r2SCAN+rVV10 predicts that the etch step (*O)3Si(OSi(CH3)3) + HCl(g) → (*O)3SiCl + Si(CH3)3(OH)(g) (HCl replacing OSi(CH3)3) on amorphous SiO₂ surface with OSiMe3 and OH coverages of 2.1 and 2.1 nm⁻², respectively (initial d(Si-O) = 1.59, 1.61, 1.65, 1.65 Å at the reacting Si, 1.59 Å bond broken, cell area 1.45 nm²) (remark: one patch of a glass that a learned potential made; one site of one small amorphous model; the saddle covers only a later part of the step; so low a frequency is only rough) has a lower bound on the transition state's imaginary frequency of 53 cm-1. r2SCAN+rVV10 gives SiMe4 adsorbed on aminated monoclinic HfO2(001), with 3.8 bridging NH2 and 3.8 bridging OH per nm² (adsorbed without dissociation, 0.95/nm²) (remark: the surface is metastable, as it has a lower form) a shortest nonbonded distance from adsorbate H to surface Hf of 2.86 Å. r2SCAN molecular dynamics predicts that one impact of a neutral 35 eV Ar atom on ML WSe₂ (at normal incidence, aiming point 0.1 Å from the center of the largest gap between surface atoms, line of incidence 1.81 and 1.94 Å from two surface Se atoms, substrate at 0 K, depths relative to the highest substrate atom, positive into the substrate) (remark: one trajectory, not a mean) has a gain in potential energy (at 28.4 fs) of 17.91 eV, a gain in potential energy (at 36.9 fs) of 18.23 eV, a gain in potential energy (at 83.9 fs) of 21.98 eV, a gain in potential energy (at 186 fs) of 22.03 eV, a gain in potential energy (at 237.3 fs) of 16.19 eV and a gain in potential energy (at 265.1 fs) of 4.52 eV. HISS gives a substitutional Pt impurity in cubic carbon (Fd3̄m) (M_tot = 0 μ_B at q = 0, M_tot = 1 μ_B at q = -1, metastable state at q = -1) (remark: the spin is unsure) a mass-weighted displacement ΔQ between the charge states (0/-1) of 0.91 amu^½ Å and a largest displacement of an atom between the charge states (0/-1) of 0.07 Å.